[r2SCAN+rVV10] Sr2SnS4 (010) surface in Ama2, terminated by half a plane of Sr, with S beneath: height of occupied surface states above the valence-band maximum (VBM) = 0.12 eV, azimuthally averaged tensile surface stress = -0.1 N/m
[r2SCAN+U] Sr2Mn2SnO8 in C2/m, (31-1) surface, ending in 2 O over Mn: height of occupied surface states above the valence-band maximum (VBM) = 0.38 eV, azimuthally averaged tensile surface stress = 0.7 N/m
[DFT (r2SCAN)] Gd3GaO6 in Cmc21, (010) surface, ending in 2 O over O: height of occupied surface states above the valence-band maximum (VBM) = 0.58 eV, energy separation of unfilled surface states below the conduction-band bottom = 0.62 eV, azimuthally averaged tensile surface stress = 1.2 N/m
[DFT (r2SCAN)] KO3 (211) surface in I4/mcm, O-terminated, with 2 K beneath: height of occupied surface states above the valence-band maximum (VBM) = 0.33 eV, azimuthally averaged tensile surface stress = 0.1 N/m
[DFT (r2SCAN)] zircon ScVO4 (110) surface, terminated by 2 O, with ScV beneath: height of occupied surface states above the valence-band maximum (VBM) = 0.14 eV, azimuthally averaged tensile surface stress = 1.5 N/m
[DFT (r2SCAN)] low cordierite Mg2Al4Si5O18 (111) surface, terminated by half a plane of O, with O and Mg beneath: height of occupied surface states above the valence-band maximum (VBM) = 1.34 eV, energy separation of unfilled surface states below the conduction-band bottom = 0.45 eV, azimuthally averaged tensile surface stress = 1.9 N/m
[r2SCAN+rVV10] Ba2LaAlTe5 (100) surface in Cmc21, terminated by half a plane of Ba2LaAlTe5, with Ba2LaAlTe5 beneath: height of occupied surface states above the valence-band maximum (VBM) = 0.18 eV, azimuthally averaged tensile surface stress = 0.2 N/m
[DFT (r2SCAN)] double perovskite Ba2MgTeO6 (110) surface, terminated by 2 O, with Ba2MgTeO2 beneath: height of occupied surface states above the valence-band maximum (VBM) = 0.50 eV, azimuthally averaged tensile surface stress = 0.4 N/m
[DFT (r2SCAN)] monoclinic Y2WO6 (013) surface, terminated by half a plane of O, with O beneath: height of occupied surface states above the valence-band maximum (VBM) = 0.48 eV, azimuthally averaged tensile surface stress = 2.1 N/m
[r2SCAN+U] MnTi2O4 (101) surface in I41/a, terminated by half a plane of Ti, with Mn beneath: height of occupied surface states above the valence-band maximum (VBM) = 0.11 eV, azimuthally averaged tensile surface stress = 1.3 N/m
[DFT (r2SCAN)] K2IrF6 (01-11) surface in P-3m1, terminated by 2 F, with F beneath: height of occupied surface states above the valence-band maximum (VBM) = 0.19 eV, azimuthally averaged tensile surface stress = 0.5 N/m
[DFT (r2SCAN)] hexagonal YGaO3 in P63cm, (10-10) surface, ending in O over YGaO, O and YGaO3: height of occupied surface states above the valence-band maximum (VBM) = 0.27 eV, azimuthally averaged tensile surface stress = 1.0 N/m
[DFT (r2SCAN)] CaZrGeO5 in P-1, (110) surface, ending in 2 O over O: height of occupied surface states above the valence-band maximum (VBM) = 0.58 eV, azimuthally averaged tensile surface stress = 1.7 N/m
[DFT (r2SCAN)] Sr2NF (210) surface in Fd-3m, Sr-terminated, with Sr2N2F2 beneath: height of occupied surface states above the valence-band maximum (VBM) = 0.12 eV, energy separation of unfilled surface states below the conduction-band bottom = 0.67 eV, azimuthally averaged tensile surface stress = 0.0 N/m
[r2SCAN+rVV10] Sr4Bi2O in I4/mmm, (001) surface, ending in Sr over Bi: height of occupied surface states above the valence-band maximum (VBM) = 0.35 eV, azimuthally averaged tensile surface stress = 0.6 N/m
[r2SCAN+U+rVV10] NiSb2F12 (011) surface in P-1, F-terminated, with F and F beneath: height of occupied surface states above the valence-band maximum (VBM) = 0.22 eV, azimuthally averaged tensile surface stress = 0.2 N/m
[DFT (r2SCAN)] ErPS (101) surface in Pnma, Er-terminated, with Er and S beneath (remark: 4f levels left out): height of occupied surface states above the valence-band maximum (VBM) = 0.14 eV, azimuthally averaged tensile surface stress = 1.0 N/m
[DFT (r2SCAN)] BaBeF4 (210) surface in Pnma, F-terminated, with F and BaBeF beneath: height of occupied surface states above the valence-band maximum (VBM) = 0.72 eV, energy separation of unfilled surface states below the conduction-band bottom = 0.19 eV, azimuthally averaged tensile surface stress = 0.9 N/m
[DFT (r2SCAN)] orthorhombic AgGaS2 (110) surface, AgS-terminated, with Ag beneath: height of occupied surface states above the valence-band maximum (VBM) = 0.41 eV, azimuthally averaged tensile surface stress = -0.4 N/m
[r2SCAN+U] Sr3MnSi2O8 (01-11) surface in P-3m1, terminated by half a plane of Sr, with O beneath: height of occupied surface states above the valence-band maximum (VBM) = 0.14 eV, azimuthally averaged tensile surface stress = 0.2 N/m
[DFT (r2SCAN)] BaLaMgRuO6 in I-4, (100) surface, ending in 2 O over BaLaMgRuO2: height of occupied surface states above the valence-band maximum (VBM) = 0.10 eV, azimuthally averaged tensile surface stress = 0.2 N/m
[DFT (r2SCAN)] TiO(SO4)·H2O (101) surface in P212121, terminated by half a plane of O, with 2 O and O beneath: height of occupied surface states above the valence-band maximum (VBM) = 0.34 eV, azimuthally averaged tensile surface stress = 0.2 N/m
[DFT (r2SCAN)] KSm(SO4)2·H2O (110) surface in P21/c, O-terminated, with KO and KH beneath (remark: 4f levels left out): height of occupied surface states above the valence-band maximum (VBM) = 0.54 eV, energy separation of unfilled surface states below the conduction-band bottom = 0.33 eV, azimuthally averaged tensile surface stress = 0.0 N/m
[DFT (r2SCAN)] Lu2ZnO4 (311) surface in C2/m, terminated by 2 Lu, with ZnO4 beneath: height of occupied surface states above the valence-band maximum (VBM) = 0.16 eV, azimuthally averaged tensile surface stress = 0.6 N/m